* V_As centre in the near-interface region of Al2O3 on cation-terminated In0.5Ga0.5As(001), interface 1 (cation-terminated upper (001) face of In0.5Ga0.5As under Al2O3), 2.0 Å into In0.5Ga0.5As: r2SCAN meta-GGA (remark: one site in one model; shallow levels aren't counted; includes a wider rearrangement of the stack) q (E_VBM ≤ EF ≤ E_CBM, In0.5Ga0.5As) 1 e